formula & case & functional & remark & shortest Hf–F bond length [Å] & length of the longest hafnium–fluorine bond [Å] & bond length d(Hf-O) [Å] & bond length between surface Hf and adsorbate N [Å] \\
\hline
fluorinated monoclinic HfO2(-111), with 18.3 F per nm² & surface Hf atom (bonded to 5 F and O, and to N of the adsorbate; 0.7 Å below the adsorbate-free surface's top heavy atom) beside intact adsorbed ZrCp(NMe2)3, coverage 0.76 per nm² & r²SCAN+rVV10 & the surface is metastable, as it has a lower form; partly dissociated, with a bond stretched by over 18%; a bond of the surface opens & 1.97 & 2.23 & 2.31 & 2.15 \\